DFT results

Task: estimate the HSE result for NaAlSnS4 (I-4).
Answer: calculated smallest valence-to-conduction band separation at the same k-point 3.88 eV, ρ 2.67 g/cm^3 and ΔE vs. competing phases 12 meV atom⁻¹

Q: What does r2SCAN+rVV10 give for the Br$_{3}$InSn(10$\bar{1}$0) surface (R3c, rhombohedral) (remark: perhaps lowered by a distortion)?
A: The E$_{surf}$ is 0.18 J/m2.

Q: What does r²SCAN give for NbW (Cmmm, orthorhombic)?
A: The ρ is 13.73 g/cm^3, the ΔE vs. competing phases is 18 meV atom⁻¹, the cohesive energy of the solid is 7.23 eV/atom and the electronic DOS g(E$_{F}$) is 0.61 per eV per atom.

Q: What does r2SCAN with independent particles and HSE06's gap give for GaO$_{6}$Y$_{3}$ (Cmc2$_{1}$, orthorhombic)?
A: The Abbe number V$_{d}$ is 46.7, the variation of the optical absorption onset with polarisation is 0.20 eV, the high-frequency dielectric constant ε$_{∞}$ in the independent-particle approximation is 3.64, the theoretical maximum solar cell efficiency for a film 500 nm thick is 0.0 % and the optical absorption coefficient α at 589 nm is 0.00 per μm.

Task: estimate the Meep, on r2SCAN result for Cu$_{7}$Pd$_{6}$ (I4/mmm, tetragonal).
Answer: wire-grid polarizer extinction ratio at 365 nm 21.2 dB and WGP transmittance at 365 nm 65 %

Q: What does r2SCAN+U give for Ho$_{3}$O$_{6}$V (R$\bar{3}$, rhombohedral)?
A: The elastic shear modulus is 43 GPa and the E is 119 GPa.

Q: What does r2SCAN+rVV10 give for the D022 Al$_{3}$Nb(110) surface?
A: The E$_{surf}$ is 2.26 J/m2.

Task: estimate the r²SCAN result for Sc$_{3}$Zn$_{11}$ (Immm, orthorhombic).
Answer: enthalpy of formation -0.31 eV/atom

Q: What does Meep, on r2SCAN give for Nb$_{4}$Ta$_{4}$W (I4/mmm, tetragonal)?
A: The wire-grid polarizer extinction ratio at 365 nm is 35.0 dB and the WGP transmittance at 365 nm is 65 %.

Q: What does r2SCAN+U give for PtVO3 (P-1)?
A: The elastic shear modulus is 66 GPa and the E is 173 GPa.

Task: estimate the TASK result for CdGeK$_{2}$S$_{4}$ (C2, monoclinic).
Answer: calculated TASK band gap indirectness (E$_{dir}$ − E$_{g}$) 0.27 eV

Q: What does r²SCAN give for Ni$_{7}$Sc$_{4}$Si$_{6}$ (Im$\bar{3}$m, cubic)?
A: The ρ(300 K) for 8 nm × 8 nm wire (r2SCAN, SOC-corrected where applicable) is 135.2 micro-ohm cm, the Drude relaxation time at room temperature (r2SCAN, with any spin-orbit correction) is 11.5 fs, the phonon contribution to the resistivity at 77 K from Ziman's formula with the r2SCAN functional and any spin-orbit coupling (SOC) correction is 14.18 micro-ohm cm, the bare plasma frequency from the r2SCAN functional, after any correction for spin-orbit effects is 1.98 eV, the temperature coefficient of the phonon-limited resistivity at room temperature is 0.380 % per K and the resistivity along the most resistive direction divided by that along the least resistive (r²SCAN, any spin-orbit correction included) is 1.00.

Q: What does r2SCAN+D4 give for AlTa$_{8}$ (R$\bar{3}$, rhombohedral)?
A: The enthalpy of formation is -0.03 eV/atom.

Q: What does r2SCAN+U give for Fe$_{3}$O$_{8}$Pa (Cm, monoclinic)?
A: The bulk modulus B$_{0}$ is 168 GPa.

Q: What does PBEsol, with the gap widened to HSE06's give for huntite-type erbium aluminium borate (remark: 4f levels left out)?
A: The ion-clamped dielectric constant (E$_{g}$ increased to the HSE06 value) is 3.0 and the static dielectric constant with the band gap corrected to the HSE06 value is 10.4.

Q: What does r2SCAN with the coupling to phonons give for AgLi$_{8}$ (I4/mmm, tetragonal) (spin-orbit: if heavy)?
A: The Sommerfeld coefficient γ (r2SCAN, SOC-corrected where applicable) is 13.30 mJ/(mol K²).